{"formula": "Ba2MgP2", "sg": "Cmc21", "xc": "r²SCAN", "calculated band gap [eV]": 1.2}
{"formula": "BeHgZn3Se5", "sg": "C222", "case": "C2-type order, 40% pairs of dissimilar atoms", "xc": "GGA-PBEsol", "remark": "doubtful: it relaxed to a cell whose proportions differ from the given one's by over 8%", "calculated band gap [eV]": 1.0}
{"formula": "Ru7Ge3Si", "sg": "P-6m2", "xc": "OFR2", "net magnetic moment [μB per atom]": 0.2}
{"formula": "TaW3S4Se4", "sg": "Imm2", "case": "-2.4% isotropic strain within the (010) plane", "xc": "HSE06+D3(BJ)", "density of states within about 0.4 eV of the Fermi level [states/eV per atom]": 0.217, "energy relative to the unstrained cell [meV/atom]": 19.86, "mean in-plane stress, positive in tension [GPa]": -7.345}
{"formula": "Rh2Mg3", "sg": "P-3m1", "xc": "HSE06", "density of states within about 0.2 eV of the Fermi level [states/eV per atom]": 0.245}
{"formula": "W2Ru5", "sg": "R-3m", "case": "+1.2% isotropic strain within the (0001) plane", "xc": "HSE06", "calculated band gap [eV]": 0.0}
{"formula": "MgCdSn4O6", "sg": "Pm", "case": "+2% isotropic strain within the (001) plane", "xc": "rev-vdW-DF2", "energy relative to the unstrained cell [meV/atom]": 1.560, "mean in-plane stress, positive in tension [GPa]": 0.860}
{"formula": "Pd7Tl", "sg": "Fm-3m", "xc": "r²SCAN", "calculated band gap [eV]": 0.0}
{"formula": "Ag2IrCl6", "sg": "R-3", "xc": "BEEF-vdW", "formation energy [eV per atom]": -0.6}
{"formula": "Mg2ScTaO6", "sg": "R3", "xc": "r²SCAN", "hole mass (harmonic mean over directions) [m_e]": 2.121, "shear modulus (Hill average) [GPa]": 95.60, "Young's modulus (Hill average) [GPa]": 242.7, "elastic constant C11 [GPa]": 316.5, "elastic constant C12 [GPa]": 127.9}
{"formula": "Mg2CdZnS4", "sg": "P3m1", "xc": "SCAN+rVV10", "calculated smallest direct gap [eV]": 2.432}
{"formula": "potassium hexachlorocadmate", "sg": "R-3c", "case": "+1.5% isotropic strain within the (0001) plane", "xc": "r²SCAN", "energy relative to the unstrained cell [meV/atom]": 1.057, "mean in-plane stress, positive in tension [GPa]": 0.530}
{"formula": "La4AsTe3", "sg": "R-3m", "xc": "r²SCAN", "remark": "doubtful: the k-mesh, or the interpolation on it, may be too coarse", "density of states within about 0.2 eV of the Fermi level [states/eV per atom]": 0.518}
{"formula": "MgNi2", "sg": "Pnma", "case": "with the lattice vectors of MgPd2", "xc": "LDA", "net magnetic moment [μB per atom]": 0.0}
{"formula": "W2Ir3Ru3", "sg": "P-3m1", "case": "with the lattice vectors of Nb2Ir3Ru3", "xc": "SCAN", "density of states within about 0.4 eV of the Fermi level [states/eV per atom]": 0.541}
{"formula": "Pb5SSe3Te", "sg": "I4mm", "xc": "LAK", "hole mass (harmonic mean over directions) [m_e]": 0.248}
{"formula": "Pb2SnHg2Te5", "sg": "R3m", "xc": "GGA-PBEsol", "lattice constant a [Å]": 4.412, "lattice constant c [Å]": 53.89, "density [g/cm³]": 8.624, "mean distance to the nearest neighbour [Å]": 3.090}
{"formula": "W2CoPt2Ni", "sg": "P4mm", "case": "with the lattice vectors of Fe2CoPt2Ni", "xc": "HSE06", "density of states within about 0.2 eV of the Fermi level [states/eV per atom]": 0.421, "spin polarisation near the Fermi level [%]": 18.13, "largest spin moment on one atom [μB]": 2.013}
{"formula": "Zr3Au2In", "sg": "P4/mmm", "case": "+1% [001] uniaxial strain", "xc": "r2SCAN-L", "volume [Å³ per atom]": 21}
{"formula": "Ga4Al4P5As3", "sg": "Pmm2", "case": "pressurized to 8 GPa", "xc": "GGA-PBEsol", "volume [Å³ per atom]": 19}
{"formula": "B2 cobalt monosilicide", "case": "ferromagnetic (111) planes stacked antiferromagnetically", "xc": "WC", "net magnetic moment [μB per atom]": 0.0}
{"formula": "Cr2ZrTi2CO4", "sg": "Imm2", "xc": "GGA-PBEsol", "net magnetic moment [μB per atom]": 0.4}
{"formula": "Hg2CdSn2S5", "sg": "R3m", "xc": "GGA-PBEsol", "volume [Å³ per atom]": 21}
{"formula": "InGaSbAs", "sg": "Cm", "xc": "SevenNet-l3i5 (machine-learned potential)", "volume [Å³ per atom]": 30}